At the DFT (PBEsol) level, tetragonal AgGaS4Zn2 (1 0 0) (I-42m, No. 121) (13.7 Å thick film) shows a VBM depth below vacuum of 6.14 eV. According to DFT (r2SCAN), a Cl-on-F substitution (Cl_F) in rhombohedral AgF6Pt (R-3, No. 148) (1/24 substitution) has a DOS within ~0.4 eV of EF of 0.684 states/eV per atom. At the DFT (r2SCAN) level, an As-on-Ge substitution (As_Ge) in rhombohedral Cu5Ge (R32, No. 155) (1/4 substitution) shows an a-axis length of 4.476 angstrom, a c of 12.57 angstrom, a mean dopant–neighbour distance over the 12 closest atoms of 2.593 angstrom and an atomic volume change ΔΩ/Ω0 of 0.582 %. According to optB88-vdW, CuAl2-type Ta2Ni (I4/mcm) has a DOS within ~0.4 eV of EF of 0.937 states/eV per atom. According to hybrid DFT (HSE06), the neutral Ge self-interstitial (Ge_i) in tetragonal Ba2CuGa3Ge4 (P-4m2, No. 115) (30-atom supercell, elemental reference states) (remark: doubtful: it includes the strain energy of another functional's geometry) has an E_form of 1.85 eV. At the hybrid DFT (HSE06) level, Ag substituting for Hg in Na2HgSnSe4 (I-4) (1 in 4) shows a theoretical largest gap near EF of 1.076 eV, a theoretical gap between the highest occupied and lowest unoccupied levels of 0.702 eV, a total spin moment per cell of 1 Bohr magnetons and a largest on-site spin moment of 0.207 Bohr magnetons. At the hybrid DFT (HSE06) level, rhombohedral Cl6K3Sc (R-3, No. 148) shows a theoretical largest gap near EF of 5.848 eV and a theoretical gap between the highest occupied and lowest unoccupied levels of 5.848 eV. According to r2SCAN+rVV10, tetragonal GeTh2 (1 0 1) (I4/mcm, No. 140) (4.6 Å thick film) has a γ_surf of 1.49 J m-2. At the HSE06+D3 level, a freestanding sheet of rhombohedral SbSe3Si (R-3, No. 148) (number of layers: 1) shows an effective mass of electrons of 0.17 m_0. According to DFT (r2SCAN), Ca2Al3Ga5 (C222) has a theoretical Eg of 0.00 eV. At the DFT (PBEsol) level, a Zn-on-Fe substitution (Zn_Fe) in cubic Co4FeZr (F-43m, No. 216) (1/4 substitution) shows a substitution energy of -0.30 eV. According to r2SCAN+D3(BJ), a freestanding sheet of monoclinic Se2Te2TiZr (Pm, No. 6) (number of layers: 1) (remark: doubtful) has a DOS within ~0.2 eV of EF of 0.203 states/eV per atom.